crystal & system & method & remark & 1σ width of the distribution of O K-edge absorption centroid shifts over 30 sites [eV] & O K-edge absorption centroid shift relative to the same atom without the defect, averaged over the 3 sites coordinated by 3 In and 1 Zn [eV] & O K-edge XAS centroid shift versus the same atom in the defect-free cell, averaged over 5 sites with 1 In, 1 Ga and 2 Zn neighbours [eV] & O K-edge absorption centroid shift relative to the same atom without the defect, averaged over the 7 sites coordinated by 1 In and 3 Zn [eV] \\
\hline
amorphous In-Ga-Zn-O (In:Ga:Zn = 2:1:3) & O atom (of those within 4 Å) whose 1s level changes most at an O vacancy (charge +2) & LAK with a full core hole on r2SCAN geometries & such values missed their lab check; a learned potential made the glass; some sites include a lasting rearrangement of the glass & 0.28 & -0.27 & -0.08 & 0.05 \\